crystal & system & functional & H kinetic energy perpendicular to the surface at 2.21 fs [eV] & H kinetic energy perpendicular to the surface at 4.81 fs [eV] & H kinetic energy perpendicular to the surface at 8.37 fs [eV] & H kinetic energy perpendicular to the surface at 13.57 fs [eV] & H kinetic energy perpendicular to the surface at 20.56 fs [eV] \\
\hline
(110) surface of tungsten, initially bare, with 14.2 hydrogen atoms added per square nanometer & recoil ejection of H from the surface, 0.85 nm² slab at 0 K, outermost H with 3 bonds to substrate W, launched at 3.294 eV along the outward normal, single run & r2SCAN molecular dynamics & 2.71 & 1.63 & 0.68 & 0.32 & 0.17 \\